Compound; Symmetry; Case; Theory; Result
Pb2Se3SiTe; P2_1/m, no. 11; cell parameters taken from Ba2SiTeSe3; DFT (r2SCAN); "mean distance to the nearest neighbour 2.495 Å; mean distance from the Pb site to its 11 nearest neighbours 3.616 Å"
AsB6P5; Cm, no. 8; under +1.12% shear between [001] and [010]; DFT (r2SCAN); "mean distance to the nearest neighbour 1.962 Å; shortest distance from B to its first shell of neighbours 1.936 Å; longest distance from B to its first shell of neighbours 2.055 Å"
BrOSb; P4/nmm, no. 129; cell parameters taken from AmOBr; rev-vdW-DF2; "mean distance to the nearest neighbour 2.584 Å; mean distance from the Sb site to its 4 nearest neighbours 2.296 Å"
O2PbV; R-3m, no. 166; moments at tetrahedral angles; DFT (PBEsol); mean distance to the nearest neighbour 2.139 Å
BaZn2Si2O7; Cmcm; +1.5% shear strain between [100] and [001]; DFT (r2SCAN); "mean distance to the nearest neighbour 1.762 Å; shortest distance from Zn to its first shell of neighbours 1.944 Å; longest distance from Zn to its first shell of neighbours 1.987 Å"
VCo3; Pm-3m; +3% biaxial strain in the (111) plane, other dimensions held; DFT (r2SCAN); "mean distance to the nearest neighbour 2.483 Å; shortest distance from Co to its first shell of neighbours 2.483 Å; longest distance from Co to its first shell of neighbours 2.532 Å"
Cd2InNaS4; I-42m, no. 121; cell parameters taken from AgCd2InS4; DFT (PBEsol); "mean distance to the nearest neighbour 2.475 Å; mean distance from the Na site to its 4 nearest neighbours 2.608 Å"
SbAs5S3Se6; Cm; +3% uniaxial strain along [100], other dimensions held; r2SCAN+D3(BJ); "mean distance to the nearest neighbour 2.455 Å; shortest distance from S to its first shell of neighbours 2.349 Å; longest distance from S to its first shell of neighbours 3.121 Å"